fragmentation of an isolated Ni(C<sub>2</sub>H<sub>4</sub>)(CO)<sub>2</sub> molecule into Ni(CO)<sub>2</sub>⁻ and C<sub>2</sub>H<sub>4</sub> upon electron attachment | PBE0-D3(BJ)//ωB97X-D3(BJ) (remark: not checked against measurements; the double hybrid and the other functionals disagree) | thermochemical threshold energy at 0 K 0.79 eV
dissociative electron attachment to gas-phase MoO(OH) yielding Mo(OH)⁻ + O | ωB97M-V//ωB97X-D3(BJ) (remark: not checked against measurements) | thermochemical threshold energy at 0 K 5.77 eV
the gas-phase dissociative ionization e⁻ + ZnEtF → ZnF⁺ + C2H5 + 2 e⁻ | CCSD(T)//ωB97X-D3(BJ) (remark: not checked against measurements) | thermochemical threshold energy at 0 K 12.48 eV
fragmentation of an isolated WO(OH)<sub>2</sub> molecule into WO(OH)⁻ and OH upon electron attachment | CCSD(T)//ωB97X-D3(BJ) (remark: not checked against measurements; a ground state's spin is unsure) | thermochemical threshold energy at 0 K 3.83 eV
dissociative electron attachment to gas-phase PbBr<sub>2</sub> yielding PbBr⁻ + Br | B2GP-PLYP-D3(BJ)//ωB97X-D3(BJ) (remark: not checked against measurements) | thermochemical threshold energy at 0 K 1.68 eV
fragmentation of an isolated SiCl<sub>2</sub>(OH<sub>2</sub>) molecule into SiCl<sub>2</sub>⁻ and H<sub>2</sub>O upon electron attachment | r2SCAN-D4//ωB97X-D3(BJ) (remark: not checked against measurements) | thermochemical threshold energy at 0 K -0.85 eV
dissociative electron attachment to gas-phase YI<sub>2</sub>(OH) yielding YI(OH)⁻ + I | ωB97M-V//ωB97X-D3(BJ) (remark: not checked against measurements) | thermochemical threshold energy at 0 K 2.67 eV
AsBr + Cl⁻ channel of DEA to gaseous AsClBr | r2SCAN-D4//ωB97X-D3(BJ) (remark: not checked against measurements) | thermochemical threshold energy at 0 K -0.36 eV
the gas-phase dissociative electron attachment e⁻ + SiEtF2 → SiF2⁻ + C2H5 | ωB97M-V//ωB97X-D3(BJ) (remark: not checked against measurements) | thermochemical threshold energy at 0 K 1.25 eV
gas-phase dissociative ionization e⁻ + GaF3(SMe2) → GaF3⁺ + Me2S + 2 e⁻ | ωB97M-V//ωB97X-D3(BJ) (remark: not checked against measurements) | thermochemical threshold energy at 0 K 15.14 eV
gas-phase dissociative electron attachment e⁻ + InMe3(NH3) → InMe3⁻ + NH3 | PBE0-D3(BJ)//ωB97X-D3(BJ) (remark: not checked against measurements) | thermochemical threshold energy at 0 K 0.37 eV
CF<sub>3</sub>CFBr + F⁻ channel of DEA to gaseous C<sub>2</sub>F<sub>5</sub>Br, parent molecule: bromopentafluoroethane | r2SCAN-D4//ωB97X-D3(BJ) (remark: not checked against measurements) | thermochemical threshold energy at 0 K 1.52 eV
the gas-phase dissociative electron attachment e⁻ + AlMe2(NCO) → AlMe2⁻ + NCO | PBE0-D3(BJ)//ωB97X-D3(BJ) (remark: not checked against measurements) | thermochemical threshold energy at 0 K 4.55 eV
electron-impact ion-pair formation from gas-phase RuH<sub>2</sub>(PF<sub>3</sub>)<sub>3</sub> yielding rearranged RuH<sub>2</sub>(PF<sub>3</sub>)<sub>2</sub>⁺ and the PF<sub>3</sub>⁻ anion | PBE0-D3(BJ)//ωB97X-D3(BJ) (remark: not checked against measurements) | thermochemical threshold energy at 0 K 10.26 eV
S⁻ formation from gas-phase CaS by electron attachment with loss of atomic Ca | B2GP-PLYP-D3(BJ)//ωB97X-D3(BJ) (remark: not checked against measurements) | thermochemical threshold energy at 0 K 1.19 eV
PH<sub>2</sub> + O⁻ channel of DEA to gaseous P(O)H<sub>2</sub> | B2GP-PLYP-D3(BJ)//ωB97X-D3(BJ) (remark: not checked against measurements) | thermochemical threshold energy at 0 K 3.21 eV